Simulation summary

[PBE] SrMg2P2 (P-3m1), constrained to the SrMg2As2 lattice (remark: without LO-TO splitting): highest optical phonon frequency at Γ = 279 1/cm
[LDA] SnSi5 (P3m1), +1.2% biaxial strain in the (0001) plane (remark: without LO-TO splitting): highest optical phonon frequency at Γ = 492 1/cm
[PET-OMAD-S (machine-learned potential)] TaW2CN2 (P-6m2) (remark: without LO-TO splitting): highest optical phonon frequency at Γ = 685 1/cm
[MACE-MPA-0 (machine-learned potential)] Ga2AlP2As (P3m1) (remark: without LO-TO splitting): highest optical phonon frequency at Γ = 411 1/cm
[r²SCAN] cristobalite-type boron phosphate (I-4) (remark: without LO-TO splitting): highest optical phonon frequency at Γ = 1129 1/cm
[PBEsol] TiPdSn (F-43m), constrained to the HfPdSn lattice (remark: without LO-TO splitting): highest optical phonon frequency at Γ = 189 1/cm
[MACE-MPA-0 (machine-learned potential)] RuWCN (Pmm2) (remark: without LO-TO splitting): highest optical phonon frequency at Γ = 495 1/cm
[MACE-MPA-0 (machine-learned potential)] YScAlN3 (P3m1), under biaxial strain of +1.5% in the (0001) plane (remark: without LO-TO splitting): highest optical phonon frequency at Γ = 632 1/cm
[Stillinger-Weber (force field)] CdHgZnSe3 (P3m1) (remark: without LO-TO splitting): highest optical phonon frequency at Γ = 314 1/cm
[Stillinger-Weber (force field)] ordered Cd0.5Hg0.5Se (P3m1), +1.5% axial strain in the [1-100] direction (remark: without LO-TO splitting): highest optical phonon frequency at Γ = 248 1/cm
[r²SCAN] MoS2 (molybdenum disulfide), sheet, both in-plane lattice constants changed by +1.2% (remark: without LO-TO splitting): highest optical phonon frequency at Γ = 463 1/cm
[PBEsol] ThSbSe (P4/nmm) (remark: without LO-TO splitting): highest optical phonon frequency at Γ = 175 1/cm